We ran PBEsol on neutral B in an interstitial position in tantalum tin selenide TaSnSe2 (#194) (supercell size: 32 atoms) (remark: doubtful: the cells may differ in a second way, such as a distortion that only some of them made, so their differences needn't come from the stated change) and found that its D(E) averaged from about 0.4 eV below to about 0.4 eV above EF is 0.262 states/eV per atom.
We ran r²SCAN on substitutional N on the S site (next to 1 Hf and 2 V) in a sheet of Hf2VS4Te2 (1 out of 12) (remark: doubtful) and found that its vacuum work function is 5.70 eV.
When a (100)-oriented Ga2SbS4 surface (#87) (d_slab = 7.2 Å) is calculated with rev-vdW-DF2, the D(E) averaged from about 0.2 eV below to about 0.2 eV above EF is 0.679 states/eV per atom.
We ran MACE-MPA-0 (machine-learned potential) on the (110) surface of Nb2Ru3Al (P4/mmm) (6.6 Å film) and found that its surface energy per unit area is 1.97 J/m^2.